amorphous InGaZnO4 of low density (5.24 g/cm³), O atom (bonded to 2 In and 1 Ga; 3.94 Å from the defect) at an O vacancy (charge 0; the missing O was bonded to 1 In and 3 Zn; nearest metals Zn at 1.8 Å, In at 1.9 Å, Zn at 2.3 Å and Zn at 2.7 Å) by HSE06 on r2SCAN geometries (remark: such values missed their lab check; a learned potential made the glass) -> nuclear quadrupole coupling constant C_Q of ¹⁷O 3.28 MHz
amorphous In-Ga-Zn oxide (In:Ga:Zn = 10:1:1), O atom (bonded to 3 In and 1 Zn; 3.10 Å from the defect) at an O vacancy holding one H (charge -1; as H on metal; the missing O was bonded to 3 In; nearest metals Ga at 1.6 Å, In at 2.1 Å, In at 2.1 Å, In at 2.2 Å and In at 3.9 Å) by LAK on r2SCAN geometries (remark: such values missed their lab check; a learned potential made the glass; it may ionize in a larger cell; metals trap two of the electrons, and in HSE06 such forms are almost never as stable as charge +1) -> nuclear quadrupole coupling constant C_Q of ¹⁷O 2.15 MHz
amorphous In-Ga-Zn oxide (In:Ga:Zn = 3:1:2), O atom (bonded to 2 In and 1 Ga; 2.81 Å from the defect) at an O vacancy holding two H (charge 0; as two H on metals; the missing O was bonded to 4 In; nearest metals In at 1.9 Å, In at 2.2 Å, In at 2.4 Å, In at 2.4 Å and Ga at 3.4 Å) by HSE06 on r2SCAN geometries (remark: such values missed their lab check; a learned potential made the glass) -> nuclear quadrupole coupling constant C_Q of ¹⁷O 5.24 MHz
amorphous In-Ga oxide (In:Ga = 1:1), O atom (bonded to 4 In at 2.19 to 2.38 Å), defect-free, quenched sample 3 by r2SCAN meta-GGA (remark: such values missed their lab check; a learned potential made the glass) -> nuclear quadrupole coupling constant C_Q of ¹⁷O -1.42 MHz, η (EFG) 0.79